Computed values

Compound	Space group	Case	Method	Remark	Result	observed
BiSb7Te12	C2/m	-	r2SCAN+rVV10	-	shear modulus 20 GPa; elastic modulus 49 GPa	-
SrPd3P2	C2/m	(31-2) surface	RPBE	-	surface energy γ 0.65 J m-2	-
CuAsSe	Pnma	-	DFT-r2SCAN	-	theoretical density 5.62 g/cc; decomposition energy (negative if stable) -33 meV atom⁻¹; cohesive energy 3.27 eV/atom; electronic DOS g(E_F) 0.09 per eV per atom	CuAsSe (Pbcn): density 5.5 g/cm³ (single crystal, measured density)
Ga2Mg2SeS4	P-3m1	-	evGW0 from r2SCAN	-	lowest direct quasiparticle bandgap at the evGW₀ level 2.21 eV	-
CdCuSm	P-62m	-	DFT-r2SCAN	-	theoretical density 8.39 g/cc; decomposition energy (negative if stable) 4 meV atom⁻¹; electronic DOS g(E_F) 0.75 per eV per atom	-
Zn2Nb4C	Fd-3m	-	DFT-r2SCAN	-	net spin moment 0.00 μB per atom	-
TaFeSr2O6	P21/c	(11-3) facet	DFT-r2SCAN	-	surface energy γ 1.27 J m-2	-
Pt5Tm3	Cmcm	-	DFT-r2SCAN	4f moments left out	net spin moment 0.00 μB per atom	-
calcium pyrovanadate	P-1	gap: G0W0	G0W0@r2SCAN	-	theoretical G0W0 direct quasiparticle gap 5.21 eV	-
Bi4TeSe2	R-3m	-	r2SCAN+D4	-	bulk modulus B_0 35 GPa	-
Ti5Si4	Pnma	neutral Ti-site vacancy (V_Ti)	DFT-r2SCAN	-	energy to create a vacancy of the most electropositive constituent 2.94 eV; change in total cell magnetization due to one vacancy 0.00 μ_B	-
BiPtSb	P213	-	DFT-PBEsol	-	shear modulus 43 GPa; elastic modulus 113 GPa	-